Computed values

1. trigonal NbMoCN (#156), under uniaxial strain of +3% in the [11̄00] direction, other dimensions fixed: PBEsol avg. NN distance r_NN 2.205 Å, shortest Nb–neighbor distance in the first coordination shell 2.227 Å, maximum distance from Nb to its first-shell neighbors 2.267 Å
2. rhombohedral In₆AlSb₇ (#146), in the Ga₆AlSb₇ lattice: PBE avg. NN distance r_NN 2.657 Å, mean bond length between the In site and its 4 nearest neighbours 2.716 Å